Rh2SrAs2 (P2_1/c) | r2SCAN meta-GGA | calculated E_gap 0.00 eV
AlFe4Hf5(110) surface (P4/mmm), 8.8 Å film | HSE06 hybrid DFT (remark: doubtful: it includes the strain energy of another functional's geometry) | surface energy per unit area 1.92 J/m^2
ThPo2Br2(001) surface (C2/m), 13.5 Å film | DFT (PBEsol) | CBM depth below vacuum 4.85 eV
Al3FeMn2 (P4/mmm) | DFT (PBEsol) | lattice constant a 2.834 angstrom | lattice constant c 9.073 angstrom | ρ 5.623 g/cm^3 | average nearest-neighbor distance 2.486 angstrom | closest atom–atom distance 2.430 angstrom
InFeF3 (Pm-3m), Rh substituting for Fe, 1 in 7 | r2SCAN meta-GGA (remark: doubtful: the cells may differ in a second way, such as a distortion that only some of them made, so their differences needn't come from the stated change) | near-Fermi-level density of states (DOS, window half-width ≈ 0.4 eV) 0.214 states/eV per atom
BeCs2O2 (C2/m) | DFT-LDA | average high-frequency dielectric constant 3.177 | polarization-averaged long-wavelength refractive index 1.782
SnCu3Sb (P2_1/m) | r2SCAN meta-GGA | E_form 0.12 eV/atom
Sn2TaSe6 (C2/m), sheet, 1 layer | r2SCAN+D3(BJ) | near-Fermi-level density of states (DOS, window half-width ≈ 0.2 eV) 0.176 states/eV per atom
GaAgLa6 (I4/mmm) | HSE06 hybrid DFT (remark: doubtful: it includes the strain energy of another functional's geometry) | E_form -0.21 eV/atom
MoGeSi (P4/nmm) | r2SCAN meta-GGA | near-Fermi-level density of states (DOS, window half-width ≈ 0.2 eV) 0.120 states/eV per atom
Ti5WC4Si2 (P3m1), neutral titanium vacancy defect (site 5 of 5), 48-atom cell, from the pure elements | r2SCAN meta-GGA | ΔEf 6.46 eV
MnAl6 (Cmcm), Re substituting for Mn, 1 in 4 | DFT (PBEsol) | near-Fermi-level density of states (DOS, window half-width ≈ 0.4 eV) 0.320 states/eV per atom
Cs2LiYI6 (Fm-3m), neutral Y vacancy, 40-atom cell, from the pure elements | r2SCAN+rVV10 (remark: doubtful: it includes the strain energy of another functional's geometry) | ΔEf 9.37 eV
defect chalcopyrite Al2CdS4 (I-4) | DFT (PBEsol) | lattice constant a 5.522 angstrom | lattice constant c 10.14 angstrom; vs observed: a = 5.564, c = 10.32 Å (thiogallate)
Sr2TaNbO7 (Amm2) | HSE06 hybrid DFT | calculated E_gap 4.05 eV
Sb2SeTe2 (P-1), neutral antimony-on-tellurium antisite (site 1 of 3), 30-atom cell, from the pure elements | PET-OMat-S+D3(BJ) (machine-learned potential) | ΔEf 0.71 eV